Computed values

When the reaction Rh(EtCp)(cod)* + O* → Rh(cyclo[C(CHCH3)CHCHCHCH])(cod)* + OH* on Rh(111) precovered with 7.6 O per nm² (1.57 nm² cell, cod: 1,5-cyclooctadiene) is calculated with RPBE//rev-vdW-DF2 (remark: the layer has a lower arrangement that the search missed; the search may have missed a lower arrangement of the layer; it binds differently on the clean surface; the clean surface's cell may differ in width), the transition-state energy relative to that on the clean surface, both referenced to the gas phase is 0.48 eV.
We ran r2SCAN+rVV10//rev-vdW-DF2 on the reaction Ru(Me-amd)2(CO)2* → Ru(Me-amd)2(CO)* + CO* on Ru(10-15) precovered with 11.8 H per nm² (1.69 nm² cell, Me-amd: N,N'-dimethylacetamidinate) (remark: the same calculation in rev-vdW-DF2 missed its lab check on clean surfaces' barriers; DFT didn't follow the whole path) and found that its transition-state energy relative to that on the clean surface, both referenced to the gas phase is 1.37 eV.
When the reaction MoCp(CO)2(NO)* → Mo(CO)2(NO)* + (Cp)* on Mo(110) precovered with 6.8 O per nm² (simulation cell of 1.75 nm² in the surface plane) is calculated with RPBE//rev-vdW-DF2 (remark: DFT didn't follow the whole path; the saddle is mainly another motion than the bond's breaking; the clean surface's value is doubtful), the transition-state energy relative to that on the clean surface, both referenced to the gas phase is 1.84 eV.